First-principles data

C–Fe pair (neutral atoms, isolated), lowest state found, referenced to the free atoms | scalar-relativistic LDA (remark: not checked against measurements) | interaction energy at a separation of 0.8 Å 45.79 eV | interaction energy at a separation of 0.9 Å 22.44 eV | interaction energy at a separation of 1 Å 9.673 eV | interaction energy at a separation of 1.1 Å 2.143 eV | interaction energy at a separation of 1.2 Å -2.278 eV | interaction energy at a separation of 1.3 Å -4.736 eV
SiH3Cl on bare alpha-Al2O3(0001), coverage 0.73 per nm², reacted: split into SiH3 (on O) and Cl (on Al), 1 Si-Cl bond opened | rev-vdW-DF2//r2SCAN+rVV10 (remark: not checked against measurements; other products may be lower) | adsorption energy of the reacted state relative to the gas-phase molecule (negative if exothermic) -1.82 eV
gaseous Zr(N(CH3)2)4, partial pressure 10 Pa in 100 Pa of N2 | unimolecular rate theory on ωB97M(2)//PBE0-D3(BJ) (remark: the same calculation in ωB97M-V missed its lab check on main-group rates) | lg(k_upper / s⁻¹) at 100 °C, one-step unimolecular decomposition, sum over channels -11.5 | lg(k_upper / s⁻¹) at 200 °C, one-step unimolecular decomposition, sum over channels -6.3 | lg(k_upper / s⁻¹) at 300 °C, one-step unimolecular decomposition, sum over channels -2.5 | lg(k_upper / s⁻¹) at 400 °C, one-step unimolecular decomposition, sum over channels 0.5 | minimum possible temperature for the overall single-step unimolecular decomposition rate to reach 0.01 s⁻¹ 315 °C
gaseous MoMe(CO), name: carbonyl(methyl)molybdenum | ωB97M-V//ωB97X-D3(BJ) | Mo 5s contribution to the orbital from which the electron is removed in vertical ionisation 43 % | Mo 4d contribution to the orbital from which the electron is removed in vertical ionisation 32 % | C 2p contribution to the orbital from which the electron is removed in vertical ionisation 20 % | r_rms (ionized orbital, vertical ionization) 1.7 Å
gaseous SiH2F, name: fluorosilyl radical | binary-encounter-Bethe (BEB) theory on Hartree-Fock orbitals with an ωB97M-V threshold | maximum total ionisation cross section by electron impact 4.65 Å²
Al (Fm-3m, No. 225), substitutional Ag on the Al site at the 1/2⟨110⟩ edge dislocation, slip vector 1/2⟨110⟩ on (111), line sense along ⟨112⟩, one defect per 9.8 Å of dislocation length | GGA-PBEsol | bulk value of the shortest Ag bond length 2.84 Å | Löwdin atomic charge on Ag (bulk) 0.83 e
reaction PH2(SiH3)(g) → PH2(g) + SiH3(g) | B2GP-PLYP-D3(BJ)//ωB97X-D3(BJ) (remark: not checked against measurements) | D_0 2.95 eV
wurtzite-structure AlN containing 16.7 at.% zinc and 16.7 at.% hafnium relative to total cations, (0001) film, 0% biaxial strain, one Al32Zn8Hf8N48 SQS | r2SCAN+rVV10 (remark: not checked against measurements) | cell length a 3.214 Å | cell length c 5.054 Å
dehydrated amorphous SiO2 with strained, exposed Si sites and 1.4 free OH/nm², surface Si atom (bonded to 4 O, and to N of the adsorbate; 1.4 Å below the adsorbate-free surface's top heavy atom) beside intact adsorbed SiMe3(NHSiMe3), adsorbed at an areal density of 0.69/nm² | PBEsol ΔSCF on r2SCAN+rVV10 geometries (remark: its lab check passed, but had no case like this; one small patch, and a learned potential made the glass; the surface is metastable, as it has a lower form) | silicon 2p3/2 ionisation energy referred to the adsorbate-free surface's vacuum level after calibration against a single measured line 108.81 eV | E_B(Si 2p3/2) − E_B(substrate Si 2p3/2) 0.24 eV
reaction Mo((CH3)3CN)(NH3)* → Mo((CH3)3CNH)(NH2)* on Mo/N-terminated β-Mo2N(001) | r2SCAN+rVV10//rev-vdW-DF2 (remark: this method puts whole depositions too far uphill; the program warned about an electronic state) | reaction energy for separately adsorbed reactants and products -0.98 eV
a-TiO2 with a surface OH coverage of 4.1 per nm², reaction O-[C6H11]* + Ru(EtCp)2 → O-Ru(EtCp)* + [C6H11]EtCp (Ru(EtCp)2 = bis(ethylcyclopentadienyl)ruthenium) at a full inhibitor layer of 3-hexyne (bound by hexyne + H* → C6H11*; 2.7 per nm²), supercell area of 1.46 nm² | rev-vdW-DF2//r2SCAN+rVV10 (remark: not checked against measurements; one patch of a glass that a learned potential made; the separated products may be too high) | overall energy change of reaction from isolated reactants to isolated products 1.87 eV
tetragonal PbTiO3(001) thin film (space group P4mm) with platinum (001) top and bottom electrodes shorted together, 16 cation planes thick, ending in TiO2 below and PbO above, fcc Pt strained to fit the film, abrupt single-domain model, polarized toward the top interface, planes counted from the interface that the polarization points away from | r2SCAN+rVV10 (remark: not checked against measurements) | mean QTAIM charge of the cations in cation plane 13 2.28 e | mean QTAIM charge of the cations in cation plane 14 1.43 e | mean QTAIM charge of the cations in cation plane 15 2.28 e | mean QTAIM charge of the cations in cation plane 16 1.15 e
Ge-for-Se substitution in a freestanding 2H-phase WSe2 monolayer | HSE (remark: such sites, shapes and spins missed their lab check) | spin magnetic moment per supercell, charge state -1 1 μ_B | shortest Ge–W bond length, charge state -1 2.53 Å | Bader charge on Ge (q = -1) -0.07 e | spin magnetic moment per supercell, charge state -2 0.0 μ_B | shortest Ge–W bond length, charge state -2 2.63 Å | Bader charge on Ge (q = -2) -0.12 e
CF3C(O)O adsorbed on the Cu(111) surface | r2SCAN+rVV10//rev-vdW-DF2 (remark: the same calculation in rev-vdW-DF2 missed its lab check) | reaction energy of formation from gaseous H2O, CH4, HF and H2 4.02 eV
CH2C(C)C(CHC)CHCHCC* dissociation into CCHCCHCHCC* and CH2CC* on Ru(10-11) | rev-vdW-DF2 (remark: not checked against measurements) | reaction energy for separately adsorbed reactants and products -0.51 eV
reaction RhCl(CO)2(g) + SiHCl3(g) → Rh(SiCl3)(CO)2(g) + HCl(g) | CCSD(T)//ωB97X-D3(BJ) (remark: not checked against measurements) | ΔH_rxn at 298 K 6.3 kJ/mol
monoclinic HfO2, defect pair of substitutional Si on the Hf site and the F interstitial (Si_Hf–F_i), charge -1, C1 symmetry, local vibrational mode: the highest of 4, shared by the defect's Si and F | PBEsol at r2SCAN's lattice (remark: its lab check passed, but had no case like this) | harmonic wavenumber 1055 cm-1
La on Ti's site in a stack of monoclinic HfO2(010) between TiN(001) electrodes with 3.7 more O per nm², electrode plane in contact with the oxide, interface 1, first shell of 5 N + 1 O, defect coverage 9.4×10¹³ cm⁻² | LAK (remark: one site in one model) | lanthanum Bader charge 1.94 e
gaseous Hf(SiMe3)(OMe)3⁻, doublet, anion of: trimethoxo(trimethylsilyl)hafnium | ωB97X-D3(BJ) (remark: the ion is at best metastable) | min Hirshfeld ρ_spin(OMe) over individual ligands 0.03 | maximum Hirshfeld spin population on a single methoxide ligand 0.07
hcp Ru(0001) / 3 atomic planes of Ta-terminated WC-type TaN(0001) / hcp Ru(0001) junction, bottom-to-top order, 16:13:16 commensurate interface supercell (surface cells per layer), max. strain 1.4%, layer-to-layer twist of close-packed rows 14°, then 14° | LAK + Landauer transport (remark: the same calculation in r2SCAN missed its lab check on sharp joins of pure metals; an idealized interface; a layer is distorted or partly rebuilt; a lower structure may exist) | specific resistance (resistance × area) 1.17 fΩ m² | ⟨R⟩, average electron reflection probability 66.3 % | Landauer G/A 0.5678 ×10¹⁵ S/m²
a-InGaZnO4 (cooling rate 3 K/ps), O atom (bonded to 2 In, 1 Ga and 1 Zn; 3.68 Å from the defect) at an O vacancy (charge 0; the missing O was bonded to 1 In, 1 Ga and 2 Zn; nearest metals Ga at 1.6 Å, Zn at 1.9 Å, Zn at 2.5 Å, In at 2.5 Å and Ga at 3.5 Å) | HSE06 on r2SCAN geometries (remark: such values missed their lab check; a learned potential made the glass) | ¹⁷O quadrupole coupling C_Q (eQV_zz/h) -3.31 MHz
reaction of SiH(CH3)3 with N2H4 to form SiH(CH3)2(NHNH2) and CH4 in the gas phase | ωB97X-D3(BJ) | change in entropy from reactants to products at 298 K and 1 bar -7.8 J/(mol K) | ΔZPVE from reactants to products -5.0 kJ/mol
one additional O atom incorporated in an amorphous Ta2N matrix, highest transition state along the easiest infinite diffusion path in a single cell, Ta neighbor distances 1.95/2.00/2.00 Å, no ZPVE | r²SCAN (remark: not checked against measurements; for H in metallic glasses such barriers are mostly above the measured ones; a learned potential made the glass) | E_a,perm (per atom, vs. triplet O2 gas) -2.14 eV
supported In_3 cluster on a graphene sheet, lowest-energy isomer identified, without surface reaction | rev-vdW-DF2 (remark: the same calculation in r2SCAN+rVV10 missed its lab check) | energy gain per atom on clustering of isolated adatoms (positive if clustering is favorable) 0.28 eV | energy cost of splitting off one atom as an isolated adatom 0.56 eV | E_b = (E_slab + n E_atom − E_cluster/slab)/n 1.18 eV
thermal ALD of Ir on Ir(111) from Ir(acac)(CO)2, then (CH3)3CNH2, doses: 10 Pa for 2 s then 100 Pa for 10 s, with 5 s purges, acac: acetylacetonate | a mean-field microkinetic model on r2SCAN+rVV10//rev-vdW-DF2 (worse than guessing on published processes) (remark: this model missed its lab check; the model has no sink for the precursor's carbon, so any that stays limits growth; no growth of Ir, with solid C favoured; that may be false, as this functional puts deposition too far uphill) | net GPC (Ir, 100 °C) 0.00 atoms/nm² | net GPC (Ir, 200 °C) 0.00 atoms/nm² | net GPC (Ir, 300 °C) 0.00 atoms/nm²
pristine p(2×2)-reconstructed Si(100) with buckled dimers, O atom (bonded to C; 4.1 Å above the adsorbate-free surface's top heavy atom) of intact adsorbed Mo(CO)6, adsorbed at an areal density of 0.85/nm² | PBEsol ΔSCF on r2SCAN+rVV10 geometries (remark: not checked against measurements; at best metastable, as a reacted form is lower; less sure, as electrons probably drifted into a level that the hole pulls down) | core-level O 1s binding-energy shift (relative to O bonded to C in gaseous hexacarbonylmolybdenum) -0.96 eV
an isolated pair of neutral He and Bi atoms, lowest electronic state found, relative to the separate atoms | scalar-relativistic LDA (remark: not checked against measurements; lacks spin-orbit coupling, which matters here) | interaction energy at a separation of 3.25 Å 0.000 eV
amorphous ternary oxide containing indium and gallium in a mole ratio of 1 to 2, In atom (bonded to 5 O; 2.63 Å from the defect) at interstitial H (charge -1; as a hydroxyl; nearest metals In at 2.6 Å, In at 2.7 Å, Ga at 2.9 Å, Ga at 3.0 Å and Ga at 3.2 Å) | r²SCAN (remark: not checked against measurements; a learned potential made the glass; metals trap two of the electrons, and in HSE06 such forms are almost never as stable as charge +1; includes a lasting rearrangement of the glass; without the cell's charged background, about 0.2 eV higher per unit of positive charge; with the core hole its sign may differ) | initial-state ΔBE(In 1s) vs. the In mean in the defect-free film -0.22 eV | initial-state In 1s core-level shift (CLS) from the same atom's binding energy in the pristine structure -0.33 eV
aqueous cleavage of the Si-O bond of Si(OH)3-OAl(OH)3⁻ (a cluster model of a silicate of Al) by acid hydrolysis with H3O⁺, 1 M etchant, 3 more waters treated explicitly, associative channel | ωB97M-V/SMD//B3LYP-D4 (remark: this method missed its lab check; includes the metal's uptake of water; the metal may hold too few waters; forms with a further bridge, which can be much lower, were left out) | E_el(reactant complex) − E_el(separated reactants) -103.1 kJ/mol | electronic energy of the first saddle point (Si–O bond making with H transfer) relative to the separated-reactant asymptote -31.5 kJ/mol | electronic energy of intermediate 1 (adduct) referenced to the infinitely separated reactants -39.2 kJ/mol | electronic energy of the second transition state (2 hydrogen transfers) with respect to the isolated reactants -15.6 kJ/mol | ΔE_el(separated reactants → adduct IM2) -34.5 kJ/mol | relative electronic energy of TS3 (Si–O scission with H transfer, separated reactants = 0) -32.2 kJ/mol
gas-phase DEA channel In(OH2) + e⁻ → In⁻ + H2O | B2GP-PLYP-D3(BJ)//ωB97X-D3(BJ) (remark: not checked against measurements; an atom's spin-orbit lowering may be too small) | 0 K thermochemical threshold energy -0.10 eV
gas-phase dissociative ionization e⁻ + AsH(iPr) → As(iPr)⁺ + H + 2 e⁻ | r2SCAN-D4//ωB97X-D3(BJ) (remark: not checked against measurements) | 0 K thermochemical threshold energy 10.80 eV
zinc-blende InP (F-43m), interstitial Ag, in the growth that favours it most, with chemical potentials relative to the elements of 0 eV for Ag | r2SCAN+rVV10 with HSE06 band edges (remark: a lower state may be missing; not checked against measurements) | charge-state +1 formation energy (E_F at the VB maximum) 0.57 eV | formation energy with the Fermi level at midgap 1.28 eV